According to r2SCAN+rVV10, Ti(NMe2)4 adsorbed on Si(100)-(2×1), with one H on each dimer atom (coverage 0.85 per nm², intact) has a shortest nonbonded distance from Ti of the adsorbed species to H of the substrate surface of 3.21 Å and a largest Ti-N bond length change upon adsorption of 0.015 Å. According to r2SCAN+rVV10, TiCl4 adsorbed on diamond(100)-(2×1), with one H on each dimer atom (coverage 0.99 per nm², intact) (remark: the gap nearly closes, so it's sensitive to the cell and method) has a shortest nonbonded distance from Ti of the adsorbed species to H of the substrate surface of 3.38 Å and a largest Ti-Cl bond length change upon adsorption of 0.005 Å. At the r2SCAN+rVV10 level, TiF4/H(1 ML, fcc)/Ru(0001) (intact molecule, surface coverage 0.99 nm^-2) shows a shortest nonbonded distance from Ti of the adsorbed species to H of the substrate surface of 2.98 Å and a largest Ti-F bond length change upon adsorption of 0.004 Å. According to r2SCAN+rVV10, TiBr4 adsorbate on dimerized Si0.5Ge0.5(100), 2×1 reconstruction, every dimer atom carrying exactly one H (intact molecule, surface coverage 0.82 nm^-2) (remark: one random arrangement of the alloy) has a shortest nonbonded distance from Ti of the adsorbed species to H of the substrate surface of 3.01 Å and a largest Br-Ti bond length change upon adsorption of 0.007 Å. At the r2SCAN+rVV10 level, TiI4 adsorbed on α-cristobalite SiO2(101) with 2.4 × 10¹⁴ OSiMe3 and 2.4 × 10¹⁴ OH per cm² (intact molecule, surface coverage 0.61 nm^-2) (remark: distant slab atoms move, so it may depend on the cell's size; one of several forms of this termination) shows a shortest nonbonded distance from Ti of the adsorbed species to H of the substrate surface of 3.20 Å and a largest I-Ti bond length change upon adsorption of 0.008 Å.